Simulation summary

compound  system  functional  remark  initial-state O 1s binding energy relative to the average for oxygen in the defect-free film [eV]  initial-state chemical shift of the O 1s XPS binding energy from the same atom's defect-free value [eV]
non-crystalline InGaZnO4 formed by cooling at 3 kelvin per picosecond  O atom (bonded to 2 In and 2 Ga; 3.97 Å from the defect) at an O vacancy (charge +2; the missing O was bonded to 2 In and 1 Ga; nearest metals In at 2.5 Å, In at 2.6 Å, Ga at 2.6 Å, Ga at 3.2 Å and Zn at 3.2 Å)  r2SCAN  not checked against measurements; a learned potential made the glass; without the cell's charged background, about 0.2 eV higher per unit of positive charge; with the core hole its sign may differ  0.56  0.34